MnSe₂O₆ (No. 14); DFT (r2SCAN); magnetic moment 0.33 μB per atom
TaCrC₂ (No. 123); MACE-MPA-0 (machine-learned potential); elastic stiffness coefficient c44 127.5 GPa; Poisson's ratio (Voigt–Reuss–Hill average) 0.277; polycrystalline longitudinal elastic wave velocity vl 6.805 km/s; transverse wave speed cT in a polycrystalline solid 3.783 km/s; θD from the mean sound velocity 582.0 K